First-principles data

## amorphous SiO2 with 4.1 OH per nm², reaction O-H* + AlEt3 → O-AlEt2* + C2H6 (AlEt3 = triethylaluminium) at a full inhibitor layer of (dimethylamino)trimethylsilane (bound by SiMe3(NMe2) + H* → SiC3H9* + C2H7N; 2.8 per nm²), 1.45 nm² cell, gas at 10 Pa
transition-state theory on HSE06-D3(BJ)//r2SCAN+rVV10 results
remark: not checked against measurements; one patch of a glass that a learned potential made; the slab has a lower form; with estimated vibrations
log10 of net reaction events per site per second at 150 °C, disregarding competing reactions: -16.1
log10 of net reaction events per site per second at 250 °C, disregarding competing reactions: -13.7
log10 of net reaction events per site per second at 350 °C, disregarding competing reactions: -12.0

## amorphous InGaZnO4, In atom (bonded to 5 O; to 6 O without the defect; 2.42 Å from the defect) at an O vacancy (charge +2; the missing O was bonded to 1 In, 1 Ga and 2 Zn; nearest metals Ga at 2.0 Å, Zn at 2.1 Å, Zn at 2.2 Å, In at 2.4 Å and Ga at 3.5 Å)
DFT-r2SCAN results
remark: such values missed their lab check, which had only other elements; a learned potential made the glass
¹¹⁵In NMR quadrupolar coupling parameter C_Q: 249 MHz
EFG asymmetry parameter η: 0.29